Cs3Cu2Cl7 in Ccce by r2SCAN+rVV10 -> electron band mass 7.70 mₑ
rhombohedral TlRh(CO3)2 in R-3, No. 148 by r2SCAN meta-GGA -> electron band mass 6.20 mₑ